LC-ωPBE-D3(BJ)/SMD//B3LYP-D4 gives the aqueous reaction Si(CH3)2(OSiH3)2 + HF → SiF(CH3)2(OSiH3) + SiH3(OH) (undissociated molecules at 1 mol/L in pure water, no explicit solvent) (remark: checked against only a few measurements; the continuum hydrates HF too weakly) a Gibbs energy of reaction at 25 °C of -29.4 kJ/mol.
r2SCAN+rVV10 predicts that a free-standing (110) slab of tetragonal (P42/nmc) Hf0.5Zr0.5O2 with 6 cation layers (alternating Hf/Zr planes, coverage of 2 O_ads (peroxo) per 26 Å² per side, indexed to a 3.6 × 3.6 × 5.2 Å cell) (remark: not checked against measurements) has an energy of the crystal that it was cut from relative to the bulk monoclinic (P21/c) phase of 94.9 meV per cation.